Computed values

Within LDA (VWN), 2H-WSe$_{2}$ is found to have a calculated band gap of 0.94 eV. In experiments on it, the band gap is 1.16 eV (single crystal, indirect, photocurrent spectroscopy).

V$_{3}$MoW (Cmcm) was studied in r²SCAN+SOC, where its calculated band gap equals 0.00 eV.

Within MGGAC, AlRhF$_{6}$ (R$\bar{3}$) (uniaxial strain ∥ [1$\bar{1}$00]: +3%) is found to have a calculated band gap of 3.08 eV.

AlSc2In3N6 (P3m1) was studied in DSH, where its calculated band gap equals 2.88 eV.

Within DFT-HSE06, K3TlIn2I6 (Cm) is found to have a calculated band gap of 3.13 eV.

RaSrSTe (R3m) was studied in WC, where its calculated band gap equals 1.67 eV.

Within DFT (LDA), Co$_{2}$FeSi (Fm$\bar{3}$m) (uniaxial strain ∥ [001]: -3.6%) is found to have a calculated band gap of 0.00 eV.

CaY3Pt4Cd2 (C2) was studied in DFT-HSE06, where its calculated band gap equals 0.00 eV.

W2TiSi2C5 (P3m1) was studied in DFT-HSE06, where its calculated band gap equals 0.00 eV.

LaMo$_{2}$Si$_{2}$N (I4/mmm) was studied in DFT-HSE06, where its calculated band gap equals 0.00 eV.

InGaAsP (R3m) was studied in HISS, where its calculated band gap equals 0.67 eV.

Y$_{2}$Ru$_{2}$Ga (Immm) was studied in DFT-HSE06, where its calculated band gap equals 0.00 eV.

Within RS-DDH, sphalerite ZnTe is found to have a calculated band gap of 2.13 eV. Experimentally, it has a band gap of 2.2 eV (cubic, 298 K).

Within PBEsol+DMFT, ZrRu2Si (Fm-3m) (-3% uniaxial strain along [001]) is found to have a calculated band gap of 0.00 eV.

Al$_{4}$AsS$_{3}$ (I4/mmm) (under uniaxial strain of +3.6% in the [001] direction, other dimensions fixed) was studied in rVV10, where its calculated band gap equals 0.00 eV.

Within DD-PBE0, BeCdZn$_{2}$Te$_{4}$ (Cm) is found to have a calculated band gap of 2.10 eV.

Sc$_{2}$SSe$_{2}$ (Immm) was studied in DFT-PBEsol, where its calculated band gap equals 0.18 eV.

RbInBr$_{3}$ (Imm2) was studied in DD-RSH-CAM, where its calculated band gap equals 5.19 eV.

Within DFT-PBEsol, Na2Se5 (C2/m) (on the lattice of Na2Te5) (remark: doubtful: the gap is so narrow that the bands may be crossed or inverted) is found to have a calculated band gap of 0.14 eV.

Within DFT-HSE06, La$_{2}$Ag$_{4}$ZnIn$_{3}$ (Amm2) (shear strain of +4.5% between the [100] and [010] directions) is found to have a calculated band gap of 0.00 eV.

Within HISS, Hf$_{2}$SiGe (Pmn2$_{1}$) is found to have a calculated band gap of 0.00 eV.

Within AM05, ScCu$_{2}$GaO$_{4}$ (P$\bar{3}$m1) (4 GPa) is found to have a calculated band gap of 1.15 eV.

Within sX-LDA, Pt$_{4}$Se$_{3}$S$_{5}$ (P3m1) (remark: doubtful: the gap is so narrow that the bands may be crossed or inverted) is found to have a calculated band gap of 0.11 eV.

Within DFT (LDA), TaCo3Zn2 (P4/mmm) is found to have a calculated band gap of 0.00 eV.

MgZn2In2O6 (R3m) was studied in optB88-vdW, where its calculated band gap equals 0.89 eV.

Within WC, ZnCdSn3O8 (Cm) is found to have a calculated band gap of 1.05 eV.

AuF$_{2}$ (Cmce) was studied in HISS, where its calculated band gap equals 0.00 eV.

Within DFT-HSE06, Ca$_{2}$AgCd (P4/mmm) (lattice parameters set to Ca$_{2}$AgIn values) is found to have a calculated band gap of 0.00 eV.

Within DFT-HSE06, In$_{2}$Al$_{5}$N$_{4}$As$_{3}$ (R3m) is found to have a calculated band gap of 0.00 eV.

NiPtGeO$_{6}$ (Cm) was studied in evGW0@r²SCAN, where its calculated band gap equals 2.53 eV.

Ag$_{2}$TlBiCl$_{6}$ (R3) (+1% (0001) biaxial strain) was studied in DD-PBE0, where its calculated band gap equals 4.75 eV.

Within DFT-HSE06, Ag$_{2}$HgSnS$_{2}$Te$_{2}$ (C2) is found to have a calculated band gap of 0.60 eV.